Computed values

β-Si3N4 (space group P63/m), Cr on Si's site, charge 0, spin 1, about Cs symmetry, nucleus: N with 2 Si at 1.73 Å and 1 Cr at 1.83 Å, 1.83 Å from the atom with the most spin; r²SCAN on HSE06 geometries (remark: in a test radical the isotropic part was over 25% off the all-electron value); isotropic ¹⁴N hyperfine coupling a -3.92 MHz; axial ¹⁴N hyperfine coupling b (A∥ = a + 2b) -0.45 MHz
wurtzite aluminum nitride (space group P63mc, #186), point defect Cl_N, charge -1, spin 1/2, about Cs symmetry, nucleus: N with 4 Al at 1.87 to 1.92 Å, 3.65 Å from the atom with the most spin, mean of 2 alike; r²SCAN on HSE06 geometries (remark: in a test radical the isotropic part was over 25% off the all-electron value); isotropic ¹⁴N hyperfine coupling a 16.2 MHz; axial ¹⁴N hyperfine coupling b (A∥ = a + 2b) 1.30 MHz
hexagonal gallium nitride, nearest-neighbor F_N–V_Ga pair, charge +2, spin 3/2, about Cs symmetry, nucleus: N with 3 Ga at 1.93 to 1.94 Å, with the most spin, mean of 3 alike; DFT-HSE06 (remark: a state with opposed spins is lower; the ground state is unsure); isotropic ¹⁴N hyperfine coupling a 11.1 MHz; axial ¹⁴N hyperfine coupling b (A∥ = a + 2b) 13.1 MHz; quadrupole coupling eQVzz/h of ¹⁴N 4.53 MHz; field-gradient asymmetry η 0.03; net spin on the atom (in its Voronoi cell) 0.879 electrons; net s spin on the atom (in its PAW sphere) 0.023 electrons